DFT results

Task: estimate the r2SCAN result for SnFeH (Pmma).
Answer: net spin moment 0.65 μB/atom

Task: estimate the SevenNet-0 (machine-learned potential) result for strontium lead oxide (Sr$_{4}$Pb$_{3}$O$_{10}$) (I4/mmm) (remark: without LO-TO splitting).
Answer: top zone-centre optical mode 576 cm-1

Task: estimate the MACE-MPA-0+D3(BJ) (machine-learned potential) result for tin zirconium lead oxide (Sn$_{2}$ZrPbO$_{6}$) (P4mm) (at 2.5 GPa).
Answer: average volume per atom 14.1 Å³ per atom

Task: estimate the r2SCAN+D3(BJ) result for HISTi (R3m).
Answer: strong-absorption edge at α = 10 × 10⁴ cm⁻¹ 1.544 eV, reflectivity R(λ = 589 nm) 35.48 %, real refractive index (589 nm) 3.859, optical constant k at λ = 589 nm 0.561, real refractive index (193 nm) 1.439 and optical constant k at λ = 193 nm 1.263

Task: estimate the r2SCAN result for Ag2Cu4Pt3Sn3 (P3m1).
Answer: DOS near E$_{F}$ (about ±0.4 eV) 0.287 states/eV per atom

Task: estimate the PBEsol result for cadmium tin oxide (CdSnO$_{3}$) (R32) (on the lattice of ZnSnO3).
Answer: average nearest-neighbor distance ⟨d$_{NN}$⟩ 2.037 Å and average distance from the Cd site to its 6 nearest neighbors 2.207 Å

Task: estimate the HSE03 result for Al$_{2}$AsGaP$_{2}$ (I4mm) (+1.5% biaxial strain in the (110) plane).
Answer: DOS near E$_{F}$ (about ±0.2 eV) 0.351 states/eV per atom

Q: What does v2-sregTM give for As$_{2}$CK$_{2}$ (I4/mmm)?
A: The reciprocal of the direction-averaged inverse hole effective mass is 0.668 m_e.

Task: estimate the DSH result for SrNiH6 (R-3m).
Answer: strong-absorption edge at α = 10 × 10⁴ cm⁻¹ 4.367 eV, reflectivity R(λ = 589 nm) 13.38 %, real refractive index (589 nm) 2.153, optical constant k at λ = 589 nm 0.000, real refractive index (193 nm) 1.702 and optical constant k at λ = 193 nm 1.458

Q: What does WC give for lanthanum gallium silicide (LaGa$_{2}$Si$_{2}$) (P-3m1)?
A: The minimum optical phonon frequency ω$_{min}$ at the Γ point (imaginary modes negative) is 84.34 cm-1.

Task: estimate the HSE06 result for Ba2LaAcO4Br2 (Amm2).
Answer: heat of formation -3.05 eV per atom

Task: estimate the r2SCAN result for ordered Hf$_{0.5}$Zr$_{0.5}$Ga (I4$_{1}$md).
Answer: configurational energy (I-4m2 ordering taken as zero) 0.181 meV atom⁻¹

Q: What does HSE06 give for YPt$_{2}$NiGa$_{4}$ intermetallic (R-3m)?
A: The bulk modulus is 124 GPa.

Task: estimate the r2SCAN result for CuAg$_{5}$ intermetallic (Cmmm).
Answer: unit-cell parameter a 4.027 Å, b lattice parameter 12.05 Å, c 4.053 Å, density 10.18 g cm⁻³, average nearest-neighbor distance ⟨d$_{NN}$⟩ 2.811 Å and distance from copper to the closest atom in its first coordination shell 2.809 Å

Task: estimate the PET-MAD-S 1.6 (machine-learned potential) result for ordered Ba$_{0.5}$Sr$_{0.5}$AuSBr (P4mm).
Answer: average volume per atom 27.5 Å³ per atom

Task: estimate the r2SCAN result for Zr$_{3}$Ru$_{2}$Pt intermetallic (P4/mmm) (+3% biaxial strain in the (001) plane, other dimensions held).
Answer: DOS near E$_{F}$ (about ±0.2 eV) 0.697 states/eV per atom, strain energy 37.83 meV atom⁻¹ and half-trace of the in-plane stress tensor (compression negative) 10.59 GPa